Q: What does mBEEF give for CaLaCoGa [F-43m, no. 216] (remark: not the ground state)?
A: The magnetic moment is 0.33 μB per atom.

Task: estimate the EAM (force field) result for MgZrNi2 [Fm-3m] (+0.75% shear strain between [001] and [110]).
Answer: strain energy per atom 0.192 meV/atom and τ 0.512 GPa

Task: estimate the DFT-PBEsol result for YTeBr [P4/nmm, no. 129].
Answer: calculated smallest direct gap 0.555 eV

Task: estimate the rVV10 result for ordered In₀.₅Ga₀.₅S₀.₅Se₀.₅ [P6₃mc, no. 186].
Answer: minimum optical phonon frequency ω_min at the Γ point (imaginary modes negative) 17.50 1/cm

Q: What does BEEF-vdW give for TiPt5 [Cmmm]?
A: The formation energy from the elements is -0.59 eV/atom.

Task: estimate the DFT (r2SCAN) result for InSeF [P6₃mc, no. 186].
Answer: average volume per atom 19.0 Å^3/atom

Q: What does DFT (LDA) give for Zr₂PdAuCu₂In₂ [P-4m2, no. 115]?
A: The N(E) within ~0.2 eV of E_F is 0.227 states/eV per atom.

Task: estimate the hybrid DFT (HSE06) result for B20 RuSi (+3% uniaxial strain along [001]) (remark: without LO-TO splitting).
Answer: ω_max(Γ) 457 1/cm

Q: What does DFT-PBEsol give for Fr2LuAgI6 [Fm-3m]?
A: The CBM effective mass is 0.21 m_e.

Task: estimate the rVV10 result for W₂NbVTe₈ [Imm2, no. 44].
Answer: N(E) within ~0.4 eV of E_F 0.387 states/eV per atom, spin polarization near the Fermi level -7.31 %, largest local magnetic moment (spin contribution) 1.232 Bohr magnetons and ΔH_mix relative to WVTe₄ (P-6m2) and WNbTe₄ (P-6m2) 2.791 meV/atom

Task: estimate the PBEsol on HSE06 bands+SOC result for MgTe [Fm-3m] (+1% biaxial strain in the (001) plane).
Answer: spherically averaged electron mobility μ_n (300 K) 196.0 cm2/V·s, μ_n (∥ strain plane, avg., 300 K) 220.3 cm2/V·s, 300 K electron mobility, perpendicular to the plane of strain 147.4 cm2/V·s, μ_p at room temperature (isotropic average) 36.45 cm2/V·s, average μ_h in the strain plane at room temperature 38.44 cm2/V·s and hole mobility μ_h normal to the plane of strain at room temperature 32.48 cm2/V·s

Q: What does DFT (r2SCAN) give for LiLuNiSn [F-43m, no. 216] (-2% biaxial strain in the (001) plane)?
A: The strain energy per atom is 7.984 meV/atom and the avg. in-plane stress (+ = tension) is -3.985 GPa.